Computed values

crystal & symmetry & system & functional & result & measured \\
\hline
HfCeO4 & C2/c & - & DFT (PBEsol) & a 7.114 Å; unit cell dimension b 10.82 Å; lattice parameter c 5.177 Å; D_calc 8.493 g cm⁻³; mean nearest-neighbour distance 2.075 Å; conventional-cell β 131.4 deg & - \\
Ag2CuSn & Pmm2 & +3% biaxial strain in the (010) plane & DFT (PBE) & a 4.859 Å; unit cell dimension b 5.825 Å; lattice parameter c 5.226 Å; D_calc 8.935 g cm⁻³; mean nearest-neighbour distance 2.889 Å; shortest Ag–neighbor distance in the first coordination shell 2.880 Å & - \\
Al2NiPt & P21 & - & DFT (PBEsol) & a 4.727 Å; unit cell dimension b 4.761 Å; lattice parameter c 4.731 Å; D_calc 9.599 g cm⁻³; mean nearest-neighbour distance 2.457 Å; conventional-cell β 90.44 deg & - \\
CuCs2F6 & Fm-3m & under uniaxial strain of -1% in the [111] direction & DFT (PBE) & a 9.109 Å; D_calc 3.896 g cm⁻³; mean nearest-neighbour distance 2.174 Å; shortest Cs–neighbor distance in the first coordination shell 3.229 Å; longest Cs bond length in the first coordination shell 3.259 Å; average transverse strain 0.318 % & unstrained CuCs2F6 (K2PtCl6 type, Fm-3m): a = 8.876 Å \\
tetratantalum hafnium pentacarbide & C2/m & - & DFT (PBEsol) & a 10.49 Å; unit cell dimension b 3.161 Å; lattice parameter c 7.747 Å; D_calc 14.30 g cm⁻³; mean nearest-neighbour distance 2.221 Å; conventional-cell β 119.5 deg & - \\
ordered Si0.5Ge1.5N2O & P1 & under uniaxial strain of +1.6% in the [010] direction & DFT (PBE) & a 5.096 Å; unit cell dimension b 5.563 Å; lattice parameter c 5.465 Å; D_calc 4.016 g cm⁻³; mean nearest-neighbour distance 1.748 Å; shortest Si–neighbor distance in the first coordination shell 1.644 Å & - \\
ordered PbZr0.5Ti0.5O3 & Pmm2 & - & DFT (PBEsol) & a 4.008 Å; unit cell dimension b 7.933 Å; lattice parameter c 4.265 Å; D_calc 7.953 g cm⁻³; mean nearest-neighbour distance 2.034 Å; shortest Pb–neighbor distance in the first coordination shell 2.480 Å & - \\
Ba5NiSn3O12 & P31m & - & PBE+U & a 10.60 Å; lattice parameter c 3.650 Å & - \\